silica (SiO2) (P212121), point defect Mg(Si) (site 2 of 2), 1/16 substitution by DFT-r2SCAN → lattice constant a 6.985 Å, lattice constant b 7.077 Å, lattice constant c 7.281 Å, mean distance from the doped site to its 4 nearest neighbours 1.904 Å, change in volume per atom 4.565 %